Computed values

Compound  Space group  Functional  Mean first-shell distance ⟨R⟩ for the O site [angstrom]
AsO2  C2/m  HSE06+D3  1.624
monoclinic Ba2SiOSe3  P21/m, #11  hybrid DFT (HSE06)  1.593
monoclinic MgGeAl2In2O8  Cm, #8  DFT (r2SCAN)  2.090
SbIn3O6  P21/m  DFT (r2SCAN)  2.238
monoclinic La3B2C2O2  C2/m, #12  DFT (r2SCAN)  1.499
Ti4CoO8  C2/m  DFT (PBEsol)  2.010
monoclinic C2H8CdI2N4O2  P21/c, #14  HSE06+D3  1.270
monoclinic YSO  Cm, #8  hybrid DFT (HSE06)  2.215